Computed values

We ran HSE on the point defect Cu_{Ti} in anatase titania (charge -1, spin 1, about D2d symmetry, nucleus: Ti with 6 O at 1.90 to 2.01 Å, 3.01 Å from the atom with the most spin, mean of 4 alike) (remark: hardly checked against measurements for such a metal) and found that its principal ⁴⁷Ti hyperfine value (smallest in size) is 0.56 MHz, its principal ⁴⁷Ti hyperfine value (middle in size) is 0.66 MHz, its principal ⁴⁷Ti hyperfine value (largest in size) is 1.14 MHz and its core-polarization part of the isotropic ⁴⁷Ti hyperfine coupling is -0.12 MHz.